DFT results

HSE06@PBE run on Mo1 Te4 W1 (P-6m2), neutral Te vacancy defect (next to 3 Mo), periodic cell with 24 atoms finished: calculated widest gap near the Fermi level = 0.628 eV, calculated gap between filled and empty levels = 0.628 eV
HSE06@PBE run on B3 P1 Sb2 (P3m1), neutral P antisite on the B site (next to 3 P and 1 Sb), biaxially strained by +1% in the (0001) plane ({111} in cubic notation), cell of 54 atoms finished: calculated widest gap near the Fermi level = 0.640 eV, calculated gap between filled and empty levels = 0.640 eV
HSE06@PBE run on Mg1 O2 Zn1 (P3m1), neutral O vacancy defect (site 5 of 6), periodic cell with 36 atoms finished: calculated widest gap near the Fermi level = 1.831 eV, calculated gap between filled and empty levels = 1.831 eV; vs measured: Mg0.5Zn0.5O (alloy): band gap = 4.5 eV (film, metastable solid solution)
r²SCAN run on Al2 As2 In3 P3 (R3m), Te-on-As substitution (next to 1 Al and 3 In), 16.7% Te-doped finished: calculated widest gap near the Fermi level = 1.032 eV, calculated gap between filled and empty levels = 0.000 eV
WC run on C1 O6 Si2 (C2), N-on-O substitution (site 1 of 3), 16.7% N-doped finished: calculated widest gap near the Fermi level = 4.766 eV, calculated gap between filled and empty levels = 0.555 eV
GGA-PBEsol run on CdZn5Te6 (P1), I substituting for Te (site 2 of 6), 1 in 12 finished: calculated widest gap near the Fermi level = 0.908 eV, calculated gap between filled and empty levels = 0.000 eV
HSE06@PBE run on Ge2 Si3 Sn1 (Imm2), neutral Si antisite on the Sn site, periodic cell with 30 atoms finished: calculated widest gap near the Fermi level = 0.794 eV, calculated gap between filled and empty levels = 0.794 eV
PW91 run on tungsten disulfide (WS2), sheet finished: calculated widest gap near the Fermi level = 1.943 eV, calculated gap between filled and empty levels = 1.943 eV
LDA run on 2H-copper aluminum oxide, Ge-on-Al substitution, 1/8 substitution finished: calculated widest gap near the Fermi level = 0.885 eV, calculated gap between filled and empty levels = 0.000 eV
HSE06@PBE run on Al1 In1 Mg1 O4 (R3m) finished: calculated widest gap near the Fermi level = 4.043 eV, calculated gap between filled and empty levels = 4.043 eV
LDA run on SiC4 (R3m), B substituting for C (site 8 of 8), 1 in 32 finished: calculated widest gap near the Fermi level = 0.248 eV, calculated gap between filled and empty levels = 0.000 eV
GGA-PBEsol run on YScN2 (C2/m), Cd substituting for Y, 1 in 8 finished: calculated widest gap near the Fermi level = 0.498 eV, calculated gap between filled and empty levels = 0.000 eV